{"formula": "α-AlF3", "sg": "R-3c", "case": "Au on Al's site", "xc": "r2SCAN", "remark": "this charge state isn't settled", "nearest-neighbor Au-F distance (charge state +2) [Å]": 1.92, "Au off-site displacement, q = +2 [Å]": 0.01, "nearest-neighbor Au-F distance (charge state 0) [Å]": 2.06, "Au off-site displacement, q = 0 [Å]": 0.01, "nearest-neighbor Au-F distance (charge state -1) [Å]": 2.11, "Au off-site displacement, q = -1 [Å]": 0.01}